First-principles data

Task: estimate the MACE-MPA-0+D3(BJ) (machine-learned potential) result for GaZn2SbSO5 in P1, No. 1.
Answer: Voigt–Reuss–Hill shear modulus 51.80 GPa, E_VRH 136.8 GPa, ν_VRH 0.321, speed of sound (longitudinal, polycrystalline) 5.783 km s⁻¹, isotropic aggregate VS 2.971 km s⁻¹ and θD from elastic constants 429.3 K

Q: What does SevenNet-l3i5 (machine-learned potential) give for RbScSe2 in R-3m?
A: The Voigt–Reuss–Hill shear modulus is 20.76 GPa, the E_VRH is 52.54 GPa, the elastic modulus C11 is 66.96 GPa, the elastic modulus C12 is 22.79 GPa, the elastic modulus C13 is 21.90 GPa and the elastic modulus C33 is 68.93 GPa.

Q: What does PET-MAD-S 1.6 (machine-learned potential) give for HfZrGe2O8 in I-4, No. 82?
A: The Voigt–Reuss–Hill shear modulus is 99.51 GPa, the E_VRH is 260.7 GPa, the elastic modulus C11 is 423.9 GPa, the elastic modulus C12 is 177.4 GPa, the elastic modulus C13 is 137.8 GPa and the elastic modulus C33 is 328.0 GPa.

Task: estimate the PBEsol result for Cs3KRb2Au3Br3 in Cm, No. 8.
Answer: Voigt–Reuss–Hill shear modulus 5.46 GPa, E_VRH 14.20 GPa, ν_VRH 0.300, speed of sound (longitudinal, polycrystalline) 2.014 km s⁻¹ and isotropic aggregate VS 1.076 km s⁻¹

Task: estimate the PET-OMat-S (machine-learned potential) result for Cu2CdSnTe3S in Cm, No. 8.
Answer: Voigt–Reuss–Hill shear modulus 19.00 GPa, E_VRH 50.25 GPa, highest zone-center phonon frequency of the computed cell 273.1 cm⁻¹, ΔE_mix vs. I-42m Cu2CdSnTe4 and I-42m Cu2CdSnS4 14.85 meV per atom, ν_VRH 0.322 and speed of sound (longitudinal, polycrystalline) 3.584 km s⁻¹

Q: What does EAM (force field) give for Co4PdPt3 in I4/mmm, No. 139?
A: The Voigt–Reuss–Hill shear modulus is 66.47 GPa, the E_VRH is 181.9 GPa, the highest zone-center phonon frequency of the computed cell is 266.0 cm⁻¹, the ν_VRH is 0.368, the speed of sound (longitudinal, polycrystalline) is 4.622 km s⁻¹ and the isotropic aggregate VS is 2.111 km s⁻¹.

Task: estimate the SevenNet-0 (machine-learned potential) result for Y2NiP in Amm2, No. 38.
Answer: Voigt–Reuss–Hill shear modulus 26.20 GPa, E_VRH 71.06 GPa, ν_VRH 0.356, speed of sound (longitudinal, polycrystalline) 4.636 km s⁻¹, isotropic aggregate VS 2.192 km s⁻¹ and θD from elastic constants 268.9 K

Task: estimate the PET-OMAD-S (machine-learned potential) result for In4PAsSb2 in P-42m, No. 111.
Answer: Voigt–Reuss–Hill shear modulus 21.88 GPa, E_VRH 57.02 GPa, elastic modulus C11 67.37 GPa, elastic modulus C12 39.65 GPa, elastic modulus C13 38.28 GPa and elastic modulus C33 67.74 GPa

Q: What does PBEsol give for Al2B3N4P in Imm2?
A: The Voigt–Reuss–Hill shear modulus is 174.5 GPa, the E_VRH is 420.6 GPa, the ν_VRH is 0.205, the empirically predicted hardness HV is 26.34 GPa and the speed of sound (longitudinal, polycrystalline) is 11.96 km s⁻¹.

Q: What does HSEsol give for LiCu2VS3Se in Cm, No. 8?
A: The Voigt–Reuss–Hill shear modulus is 13.68 GPa, the E_VRH is 35.04 GPa, the highest zone-center phonon frequency of the computed cell is 494.8 cm⁻¹, the ΔE_mix vs. R3m Cu3VS3Se and R3m Li3VS3Se is -3.143 meV per atom, the ν_VRH is 0.281 and the speed of sound (longitudinal, polycrystalline) is 3.609 km s⁻¹.

Task: estimate the MACE-MPA-0 (machine-learned potential) result for Sn5STe4 in R-3m, No. 166.
Answer: Voigt–Reuss–Hill shear modulus 20.28 GPa, E_VRH 52.13 GPa, elastic modulus C11 66.43 GPa, elastic modulus C12 24.81 GPa, elastic modulus C13 31.79 GPa and elastic modulus C33 54.56 GPa

Q: What does MACE-MPA-0 (machine-learned potential) give for Cu2Al2SeS3 in C2, No. 5?
A: The Voigt–Reuss–Hill shear modulus is 29.49 GPa, the E_VRH is 78.09 GPa, the ν_VRH is 0.324, the speed of sound (longitudinal, polycrystalline) is 5.486 km s⁻¹, the isotropic aggregate VS is 2.798 km s⁻¹ and the θD from elastic constants is 346.0 K.

Task: estimate the PET-MAD-S 1.6 (machine-learned potential) result for MgZr2Sn in P4/mmm, No. 123.
Answer: Voigt–Reuss–Hill shear modulus 39.43 GPa, E_VRH 102.6 GPa, elastic modulus C11 120.2 GPa, elastic modulus C12 70.53 GPa, elastic modulus C13 70.29 GPa and elastic modulus C33 111.2 GPa

Q: What does MACE-MPA-0 (machine-learned potential) give for SrPbS2O8 in P-3m1, No. 164?
A: The Voigt–Reuss–Hill shear modulus is 11.78 GPa, the E_VRH is 32.40 GPa, the elastic modulus C11 is 67.35 GPa, the elastic modulus C12 is 34.26 GPa, the elastic modulus C13 is 28.16 GPa and the elastic modulus C33 is 75.22 GPa.

Task: estimate the PET-OMat-S (machine-learned potential) result for MgTl2SiTe4 in I-42m, No. 121.
Answer: Voigt–Reuss–Hill shear modulus 9.05 GPa, E_VRH 23.58 GPa, elastic modulus C11 28.87 GPa, elastic modulus C12 13.62 GPa, elastic modulus C13 12.56 GPa and elastic modulus C33 47.80 GPa

Task: estimate the PET-OMAD-S (machine-learned potential) result for BeAg2Br4 in I-42m.
Answer: Voigt–Reuss–Hill shear modulus 4.28 GPa, E_VRH 11.83 GPa, elastic modulus C11 19.66 GPa, elastic modulus C12 12.50 GPa, elastic modulus C13 18.45 GPa and elastic modulus C33 27.60 GPa